Calculated properties

Calculations on HfO2:(Mg,Nb) in the polar Pca2₁ phase, on 3.12% and 6.25% of cation sites respectively (unstressed, disorder represented by a single Hf29Nb2MgO64 quasirandom cell) with r2SCAN+rVV10 yield a mean Bader charge of Nb of 2.88 e, a mean Bader charge of Hf of 2.73 e, a mean Bader charge of Mg of 1.78 e and a mean Bader charge of O of -1.35 e.